## C on Si's site near the interface of nitrided SiO2 on the polar faces of 4H-SiC, 0.7 Å deep on the 4H-SiC side of interface 1, nitrided SiO2/Si-face 4H-SiC(0001)
HSE results
remark: one site in one model; shallow levels aren't counted
stable charge state q at E_F = E_V (4H-SiC): 1 e
q at E_F = E_CBM (4H-SiC): -2 e

## single Mn adatom at a densely packed step edge of Al(100)
transition-state theory on PBEsol with r²SCAN+rVV10's prefactor results
remark: the same calculation in r2SCAN+rVV10 missed its lab check on barriers; the adatom is metastable, as it's lower once it enters or rearranges the surface
hopping rate per path along the step edge, at its foot, at 25 °C: 110000 s⁻¹
hopping rate per path along the step edge, at its foot, at 100 °C: 3.7e+06 s⁻¹
hopping rate per path along the step edge, at its foot, at 250 °C: 1.9e+08 s⁻¹
hopping rate per path along the step edge, at its foot, at 400 °C: 1.7e+09 s⁻¹

## SiMeCl3 adsorbed on bare monoclinic ZrO2(-111), non-dissociative adsorption, θ = 0.75 nm⁻²
r²SCAN+rVV10 results
remark: not checked against measurements; at best metastable, as a reacted form is lower in r2SCAN+rVV10
energy of adsorption, negative when adsorption is favorable: -1.46 eV

## S diffusion along the coherent interface of Cu(111) with two sheets of h-BN, domain-matched at 1:1 surface unit cells, 0° twist, BN carrying strains of 0.7% and 0.7%
RPBE+D4 results
remark: the same calculation in r2SCAN missed its lab check; an idealized interface
energy of the segregated solute minus that at its most stable site in bulk Cu: -1.48 eV